| Compound | Case | Method | Remark | Quadrupole coupling C_Q of ¹¹⁵In [MHz] | Field-gradient asymmetry η |
|---|---|---|---|---|---|
| reduced-density amorphous InGaZnO$_{4}$ (ρ = 5.24 g cm⁻³) | In atom (bonded to 5 O; 3.50 Å from the defect) at interstitial H (charge +1; as a hydroxyl; nearest metals Zn at 2.4 Å, In at 2.6 Å, Zn at 2.6 Å, Zn at 2.8 Å and In at 2.9 Å) | r2SCAN meta-GGA | such values missed their lab check, which had only other elements; a learned potential made the glass; the sign means little, as η is near 1 | -213 | 0.99 |
| a-In$_{2}$O$_{3}$ | In atom (bonded to 4 O; to 5 O without the defect; 2.36 Å from the defect) at an O vacancy holding one H (charge +1; as H on metal; the missing O was bonded to 4 In; nearest metals In at 2.2 Å, In at 2.2 Å, In at 2.4 Å, In at 2.6 Å and In at 3.6 Å) | r2SCAN meta-GGA | such values missed their lab check, which had only other elements; a learned potential made the glass; includes a lasting rearrangement of the glass; the sign means little, as η is near 1 | 229 | 0.93 |